Simulation summary

binary-encounter-Bethe (BEB) theory on Hartree-Fock orbitals with an ωB97M-V threshold run on gaseous AlH2(NHMe), name: dihydrido(methylamido)aluminium (remark: not checked against measurements) finished: Maxwell-averaged electron ionisation rate coefficient ⟨σv⟩ at T_e = 2 eV = 2.8e-16 m³/s, Maxwell-averaged electron ionisation rate coefficient ⟨σv⟩ at T_e = 3 eV = 2.1e-15 m³/s, Maxwell-averaged electron ionisation rate coefficient ⟨σv⟩ at T_e = 5 eV = 1.3e-14 m³/s, Maxwell-averaged electron ionisation rate coefficient ⟨σv⟩ at T_e = 10 eV = 6.7e-14 m³/s
binary-encounter-Bethe (BEB) theory on Hartree-Fock orbitals with an ωB97M-V threshold run on gaseous AlH2(NEt2), name: (diethylamido)dihydridoaluminium (remark: not checked against measurements) finished: Maxwell-averaged electron ionisation rate coefficient ⟨σv⟩ at T_e = 2 eV = 4.7e-16 m³/s, Maxwell-averaged electron ionisation rate coefficient ⟨σv⟩ at T_e = 3 eV = 3.5e-15 m³/s, Maxwell-averaged electron ionisation rate coefficient ⟨σv⟩ at T_e = 5 eV = 2.2e-14 m³/s, Maxwell-averaged electron ionisation rate coefficient ⟨σv⟩ at T_e = 10 eV = 1.2e-13 m³/s
binary-encounter-Bethe (BEB) theory on Hartree-Fock orbitals with an ωB97M-V threshold run on gaseous NS, name: nitrogen monosulfide (remark: not checked against measurements) finished: Maxwell-averaged electron ionisation rate coefficient ⟨σv⟩ at T_e = 2 eV = 1.4e-16 m³/s, Maxwell-averaged electron ionisation rate coefficient ⟨σv⟩ at T_e = 3 eV = 1e-15 m³/s, Maxwell-averaged electron ionisation rate coefficient ⟨σv⟩ at T_e = 5 eV = 6.3e-15 m³/s, Maxwell-averaged electron ionisation rate coefficient ⟨σv⟩ at T_e = 10 eV = 3.2e-14 m³/s
binary-encounter-Bethe (BEB) theory on Hartree-Fock orbitals with an ωB97M-V threshold run on gaseous Mo(NtBu)2(OH), name: bis(tert-butylimido)(hydroxo)molybdenum (remark: not checked against measurements; Hartree-Fock's electronic state may differ from DFT's) finished: Maxwell-averaged electron ionisation rate coefficient ⟨σv⟩ at T_e = 2 eV = 6.6e-16 m³/s, Maxwell-averaged electron ionisation rate coefficient ⟨σv⟩ at T_e = 3 eV = 5.1e-15 m³/s, Maxwell-averaged electron ionisation rate coefficient ⟨σv⟩ at T_e = 5 eV = 3.5e-14 m³/s, Maxwell-averaged electron ionisation rate coefficient ⟨σv⟩ at T_e = 10 eV = 1.9e-13 m³/s
binary-encounter-Bethe (BEB) theory on Hartree-Fock orbitals with an ωB97M-V threshold run on gaseous AlH(OMe)2, name: hydridodimethoxoaluminium (remark: not checked against measurements) finished: Maxwell-averaged electron ionisation rate coefficient ⟨σv⟩ at T_e = 2 eV = 1.6e-16 m³/s, Maxwell-averaged electron ionisation rate coefficient ⟨σv⟩ at T_e = 3 eV = 1.6e-15 m³/s, Maxwell-averaged electron ionisation rate coefficient ⟨σv⟩ at T_e = 5 eV = 1.2e-14 m³/s, Maxwell-averaged electron ionisation rate coefficient ⟨σv⟩ at T_e = 10 eV = 7e-14 m³/s
binary-encounter-Bethe (BEB) theory on Hartree-Fock orbitals with an ωB97M-V threshold run on gaseous IrCl2, name: iridium dichloride (remark: not checked against measurements; Hartree-Fock's electronic state may differ from DFT's) finished: Maxwell-averaged electron ionisation rate coefficient ⟨σv⟩ at T_e = 2 eV = 1.7e-16 m³/s, Maxwell-averaged electron ionisation rate coefficient ⟨σv⟩ at T_e = 3 eV = 1.7e-15 m³/s, Maxwell-averaged electron ionisation rate coefficient ⟨σv⟩ at T_e = 5 eV = 1.3e-14 m³/s, Maxwell-averaged electron ionisation rate coefficient ⟨σv⟩ at T_e = 10 eV = 7.2e-14 m³/s
binary-encounter-Bethe (BEB) theory on Hartree-Fock orbitals with an ωB97M-V threshold run on gaseous C2F5, name: pentafluoroethyl radical (remark: not checked against measurements) finished: Maxwell-averaged electron ionisation rate coefficient ⟨σv⟩ at T_e = 2 eV = 2.8e-17 m³/s, Maxwell-averaged electron ionisation rate coefficient ⟨σv⟩ at T_e = 3 eV = 2.8e-16 m³/s, Maxwell-averaged electron ionisation rate coefficient ⟨σv⟩ at T_e = 5 eV = 2.7e-15 m³/s, Maxwell-averaged electron ionisation rate coefficient ⟨σv⟩ at T_e = 10 eV = 2.4e-14 m³/s
binary-encounter-Bethe (BEB) theory on Hartree-Fock orbitals with an ωB97M-V threshold run on gaseous WHF4, name: tetrafluorohydridotungsten (remark: not checked against measurements; Hartree-Fock's electronic state may differ from DFT's) finished: Maxwell-averaged electron ionisation rate coefficient ⟨σv⟩ at T_e = 2 eV = 5e-17 m³/s, Maxwell-averaged electron ionisation rate coefficient ⟨σv⟩ at T_e = 3 eV = 4.7e-16 m³/s, Maxwell-averaged electron ionisation rate coefficient ⟨σv⟩ at T_e = 5 eV = 4.1e-15 m³/s, Maxwell-averaged electron ionisation rate coefficient ⟨σv⟩ at T_e = 10 eV = 3.1e-14 m³/s
binary-encounter-Bethe (BEB) theory on Hartree-Fock orbitals with an ωB97M-V threshold run on gaseous Rh(EtCp)(C2H4), name: (ethylcyclopentadienyl)(ethylene)rhodium (remark: not checked against measurements; Hartree-Fock's electronic state may differ from DFT's) finished: Maxwell-averaged electron ionisation rate coefficient ⟨σv⟩ at T_e = 2 eV = 1.4e-15 m³/s, Maxwell-averaged electron ionisation rate coefficient ⟨σv⟩ at T_e = 3 eV = 7.9e-15 m³/s, Maxwell-averaged electron ionisation rate coefficient ⟨σv⟩ at T_e = 5 eV = 4.2e-14 m³/s, Maxwell-averaged electron ionisation rate coefficient ⟨σv⟩ at T_e = 10 eV = 1.9e-13 m³/s
binary-encounter-Bethe (BEB) theory on Hartree-Fock orbitals with an ωB97M-V threshold run on gaseous CClBr2, name: dibromochloromethyl radical (remark: not checked against measurements) finished: Maxwell-averaged electron ionisation rate coefficient ⟨σv⟩ at T_e = 2 eV = 3.8e-16 m³/s, Maxwell-averaged electron ionisation rate coefficient ⟨σv⟩ at T_e = 3 eV = 2.9e-15 m³/s, Maxwell-averaged electron ionisation rate coefficient ⟨σv⟩ at T_e = 5 eV = 1.8e-14 m³/s, Maxwell-averaged electron ionisation rate coefficient ⟨σv⟩ at T_e = 10 eV = 9.1e-14 m³/s